First-principles data

Formula & Case & Method & Remark & Change in electron barrier height at the top interface relative to the stoichiometric interface [eV] \\
\hline
Pt(111)/Pca2_1-Hf$_{0.5}$Zr$_{0.5}$O$_2$(111)/Pt(111) junction in short circuit & 6 cation planes thick, ordered alloy, fcc Pt strained to fit the film, abrupt single-domain model, polarization counted from cubic fluorite, with Si in place of all the outermost cations at its top interface, polarized away from the top interface & LDA on r²SCAN+rVV10 geometries & not checked against measurements; an electrode reconstructed; rough, as the potential in the film isn't linear; the film became distorted at an interface; an electrode reconstructed in the reference capacitor & 1.05 \\
(001)-oriented polar orthorhombic Hf$_{0.5}$Zr$_{0.5}$O$_2$ (space group Pca2_1) between short-circuited oxygen-terminated RuO$_2$(100) electrodes & 8 cation planes thick, ordered alloy, rutile RuO2 strained to fit the film, abrupt single-domain model, polarization counted from cubic fluorite, with 1/2 N added for each outermost cation at its top interface, polarized away from the top interface & LDA on r²SCAN+rVV10 geometries & not checked against measurements; sensitive to spin; sensitive to spin in the reference capacitor; the reference film became distorted at an interface & -0.28 \\
a shorted capacitor of polar (Pca21) Hf0.5Zr0.5O2 (001) between Ti-ended TiN(111) electrodes & 8 cation planes thick, ordered alloy, rock-salt TiN strained to fit the film, abrupt single-domain model, polarization counted from cubic fluorite, with Hf in place of all the outermost cations at its top interface, polarized toward the top interface & PBEsol on r²SCAN+rVV10 geometries & not checked against measurements; the reference film became distorted at an interface & 0.56 \\